First-principles data

YBiHf2O8 (P2) by DFT-r2SCAN → volume 13.0 A^3/atom
orthorhombic CsPbBr3 (010) covered by rhombohedral CuAlO2 (01-12) by r2SCAN+rVV10 → work of interfacial separation 0.638 J m⁻², minimum atom–atom distance between film and substrate 2.60 angstrom, interface dipole potential -0.490 eV
La3MnN5 (I4/mcm) by r2SCAN+rVV10 → adhesion energy per unit area on MgO(001) at the r²SCAN+rVV10 level 1.02 J m⁻²
W (110) deposited on corundum-structured Al2O3 (01−12) by r2SCAN+rVV10 with HSE06 band edges → barrier height Φ_Bn 3.86 eV; vs measured: W on Al2O3: Schottky barrier for electrons 3.9 eV (film, STM hot-electron injection)
ErNiSb (100) covered by NaF (100) by r2SCAN+rVV10 → work of interfacial separation 0.483 J m⁻², minimum atom–atom distance between film and substrate 2.41 angstrom, interface dipole potential -2.56 eV
hexagonal MoS2 (0001) grown on TiO2 (101) (P42/mnm) by r2SCAN+rVV10 with HSE06 band edges → VBO (MoS2 − TiO2) 1.75 eV, CBO (MoS2 − TiO2) -0.183 eV
Ge0.71875Si0.28125/Si heterojunction, pseudomorphic on Si0.71875Ge0.28125(001) by HSE06 + spin-orbit coupling → CBO (Si − Ge0.71875Si0.28125) -0.436 eV, VBO (Ge0.71875Si0.28125 − Si) 0.611 eV, calculated energy gap of Ge0.71875Si0.28125 0.765 eV, calculated energy gap of Si 0.940 eV
Ca2TbMgMn3As3O3 (P4/nmm) by DFT-r2SCAN → strain ε of the best symmetry-retaining coincidence lattice with Fe(001) 2.0 %, MCIA on the iron (001) substrate for mismatch up to 2% 16 Å², misfit strain for the best simple symmetry-preserving match to Fe(001) 2.0 %, misfit strain for the best simple lattice match to Fe(001) 2.0 %
Hf (0001) deposited on AlN (0001)A, coincidence cell 3 by r2SCAN+rVV10 with HSE06 band edges (remark: this method failed a lab check: a barrier's change between two metals on one substrate) → barrier height Φ_Bn 2.66 eV, barrier height Φ_Bp 2.99 eV
Cmcm Al2TiO5(010) on F-43m GaAs(110) by r2SCAN+rVV10 with HSE06 band edges → VBO (Al2TiO5 − GaAs) -3.70 eV, CBO (Al2TiO5 − GaAs) -0.285 eV
Cr(110) on YVO4(100) (zircon structure) by r2SCAN+rVV10 with HSE06 band edges → barrier height Φ_Bn 0.438 eV
As2S3 (010) covered by cubic CdS (110), coincidence cell 2 by r2SCAN+rVV10 → work of interfacial separation 0.235 J m⁻², minimum atom–atom distance between film and substrate 3.12 angstrom, interface dipole potential 0.205 eV
β-Al0.5In0.25Ga1.25O3/β-In0.25Al0.75GaO3 heterojunction, pseudomorphic on β-Al0.75Ga1.25O3(−201) by a dielectric-dependent hybrid + spin-orbit coupling (remark: this method failed a lab check: barrier for holes) → VBO (β-Al0.5In0.25Ga1.25O3 − β-In0.25Al0.75GaO3) 0.116 eV
TlGaO3 (C2/m) by r2SCAN+rVV10 → calculated E_g 0.83 eV
Pd (111) deposited on In4Se3 (010) by r2SCAN+rVV10 with HSE06 band edges (remark: this method failed a lab check: a barrier's change between two metals on one substrate) → barrier height Φ_Bn 0.313 eV, barrier height Φ_Bp 0.311 eV
PtGe on SiGe(001) by r2SCAN with HSE06 band edges → barrier height Φ_Bn 0.894 eV, barrier height Φ_Bp 0.140 eV
Sc2NbWC3H (R3m) by DFT-r2SCAN → first-stage gravimetric Mg uptake capacity 45.2 %
ZrSiO4 (100) grown on CuRhO2 (10-14), coincidence cell 2 by r2SCAN+rVV10 with HSE06 band edges → VBO (ZrSiO4 − CuRhO2) -1.84 eV, CBO (ZrSiO4 − CuRhO2) 2.36 eV
Tl3Sr2YO8 (P21/m) by DFT-HSE06 → calculated E_g^dir 2.05 eV
monolayer phosphorene on RuO2(110) by r2SCAN+rVV10 (remark: the sheet didn't stay whole) → unrelaxed work of separation W_sep 1.87 J m⁻², monolayer–substrate separation 1.57 angstrom, contact work function 5.46 eV, ΔE_vac on adding the sheet -1.09 eV
PdS2/MoTeS bilayer by HSE06 with r2SCAN's spin-orbit shift → calculated energy gap of MoTeS 1.49 eV, calculated energy gap of PdS2 2.21 eV
PbTe (100) grown on Te (10-10) by r2SCAN+rVV10 with HSE06 band edges → VBO (PbTe − Te) 0.0411 eV, CBO (PbTe − Te) 0.0146 eV
SrAu2O4 (100) covered by SnF3 (111) by r2SCAN+rVV10 → work of interfacial separation 1.63 J m⁻², minimum atom–atom distance between film and substrate 2.02 angstrom, interface dipole potential 0.0866 eV
Sc on InGaP2(110) by DFT-r2SCAN → specific interfacial energy -4.65 J m⁻²
Fm-3m TiN(100) on I4/mcm SrS2(001) by r2SCAN+rVV10 (remark: this method failed a lab check: work of separation) → work of interfacial separation 1.83 J m⁻²
Sc3MgO (P3m1) by DFT-r2SCAN (remark: the magnetic order is undecided) → largest site-resolved magnetic moment 0.47 μ_B, saturation magnetic polarisation J_s 0.00 T, absolute spin polarisation at the Fermi level 0.00 %, energy change from FM to the most stable non-FM ordering -1 meV per magnetic atom
ilmenite-type CaSnO3 (01-12) grown on ZnGeAs2 (101) by r2SCAN+rVV10 with HSE06 band edges → VBO (CaSnO3 − ZnGeAs2) -3.19 eV, CBO (CaSnO3 − ZnGeAs2) 0.587 eV
AlN (10-10) grown on Cu2HgSiS4 (110) by r2SCAN+rVV10 with HSE06 band edges → VBO (AlN − Cu2HgSiS4) -1.92 eV, CBO (AlN − Cu2HgSiS4) 2.09 eV
Ba3LaN2Br (R3m) by r2SCAN+rVV10 (remark: the magnetic order is undecided) → largest site-resolved magnetic moment 0.14 μ_B, saturation magnetic polarisation J_s 0.02 T, absolute spin polarisation at the Fermi level 33 %
R-3m PtCoO2(0001) on F-43m GaP(111)A, fit 2 by r2SCAN+rVV10 (remark: this method failed a lab check: work of separation) → work of interfacial separation 3.71 J m⁻²
cubic HfO2 (111) covered by hexagonal MoTe2 (0001) by r2SCAN+rVV10 → work of interfacial separation 0.498 J m⁻², minimum atom–atom distance between film and substrate 3.43 angstrom, interface dipole potential -0.521 eV
BeTe (100) covered by SrRuO3 (010), coincidence cell 2 by r2SCAN+rVV10 (remark: this method failed a lab check: work of separation) → work of interfacial separation 2.30 J m⁻²